Calculated properties

DFT-PBEsol gives Pt2CoFe3 (space group P2/m, No. 10) (-1.2% biaxial strain parallel to (010)) a net magnetization of 1.79 μ_B/atom.